DFT results

When trigonal Rb₃ErP₂O₈ (space group P3̄m1) is calculated with r²SCAN, the density is 4.53 g/cm³ and the energy above competing phases is -35 meV/atom. We ran r²SCAN on hexagonal intermetallic ScBeGa (space group P6₃/mmc) and found that its density is 4.43 g/cm³, its energy above competing phases is 13 meV/atom, its cohesive energy is 4.04 eV/atom and its states at Fermi level is 0.43 per eV per atom. When TaCo3 (α, Cu3Au type, Pm-3m) is measured, the density is 12.25 g/cm³ (X-ray density, metastable phase, X-ray diffraction). We ran r²SCAN on TaCo3 (space group P63/mmc) and found that its density is 12.46 g/cm³, its energy above competing phases is 25 meV/atom and its states at Fermi level is 0.60 per eV per atom. We ran PBE on cubic intermetallic HfTaOs₂ (space group Fm3̄m) and found that its density is 18.38 g/cm³, its energy above competing phases is 45 meV/atom, its cohesive energy is 8.26 eV/atom and its states at Fermi level is 0.90 per eV per atom. When triclinic P₂OSI₆ (space group P1) is calculated with optB86b-vdW, the density is 3.83 g/cm³ and the energy above competing phases is 108 meV/atom. We ran rev-vdW-DF2 on rhombohedral PtSnBr₆ (platinum tin bromide) (space group R3̄) and found that its density is 5.31 g/cm³ and its energy above competing phases is 28 meV/atom. We ran PBE on CsPdPS4 (space group I4/mcm) and found that its density is 2.73 g/cm³, its energy above competing phases is -60 meV/atom and its cohesive energy is 3.56 eV/atom. In experiments on CdTe (ZnS type, F-43m), the cohesive energy is 99 kcal/mol (atomization enthalpy at 298 K, thermochemical cycle). In experiments on CdTe (phase not stated), the density is 5.87 g/cm³ (4 K). When tetragonal cadmium telluride (CdTe) (space group I4/m) is calculated with PBE, the density is 4.62 g/cm³, the energy above competing phases is 91 meV/atom and the cohesive energy is 1.95 eV/atom. We ran PBE on U3N2Se2 (space group R-3m) and found that its density is 11.16 g/cm³, its energy above competing phases is 8 meV/atom, its cohesive energy is 6.27 eV/atom and its states at Fermi level is 1.61 per eV per atom. Measurements on Be(OH)2 (P212121) find a density of 1.92 g/cm³ (behoite (β), natural mineral) and a cohesive energy of 517.98 kcal/mol (single crystal, atomization enthalpy at 298.15 K). When behoite (beryllium hydroxide) is calculated with r²SCAN, the density is 1.94 g/cm³, the energy above competing phases is -5 meV/atom and the cohesive energy is 4.65 eV/atom. When RbNbBr3 (space group P63/mmc) is calculated with r²SCAN, the density is 4.46 g/cm³, the energy above competing phases is 87 meV/atom and the cohesive energy is 3.58 eV/atom. We ran r2SCAN+U on orthorhombic PbCoF₈ (lead cobalt fluoride) (space group Cmmm) and found that its density is 5.23 g/cm³. We ran PBE+U on Cd2Mn3O8 (space group C2/m) and found that its density is 5.61 g/cm³. We ran r2SCAN+rVV10 on orthorhombic AuCs₂O₂Br (space group Cmcm) and found that its density is 6.08 g/cm³, its energy above competing phases is 24 meV/atom and its cohesive energy is 3.36 eV/atom. When monoclinic KVMoF₆ (potassium vanadium molybdenum fluoride) (space group Cm) is calculated with r2SCAN+U, the density is 3.57 g/cm³ and the energy above competing phases is 30 meV/atom. We ran r2SCAN+rVV10 on PdSCl2 (space group P-1) and found that its density is 3.91 g/cm³, its energy above competing phases is 14 meV/atom and its cohesive energy is 3.07 eV/atom.